PtNiGe2 [Pmn21], (100) surface, 5.4 Å film; vdW-DF-cx (remark: doubtful: it includes the strain energy of another functional's geometry); surface energy per unit area: 1.6 J/m²